DFT results

crystal  space group  theory  R at λ = 450 nm [%]  R at λ = 550 nm [%]  R at λ = 633 nm [%]  R at λ = 650 nm [%]
Ni6Zn6Zr  Immm, orthorhombic  DFT (r2SCAN)  55  60  67  68